Simulation summary

OH-terminated amorphous SiO2 (4.1 OH nm⁻²), reaction C4H10O3P* + H2O → BuPO3H2 + OH* at a full inhibitor layer of butylphosphonic acid (bound by BuPO3H2 + OH* → PC4H10O3* + H2O; 3.4 per nm²), 1.45 nm² slab cell, gas phase at 10 Pa by transition-state theory on r2SCAN+rVV10 (remark: this method missed its lab check on layers' densities and losses; one patch of a glass that a learned potential made; the slab has a lower form) -> −kB d ln k_des/d(1/T) of the gaseous product at 250 °C 1.06 eV, lg(A/s⁻¹), desorption of the gaseous product, T = 250 °C 19.7, log10(k_des/s⁻¹) of the gaseous product at 250 °C 9.5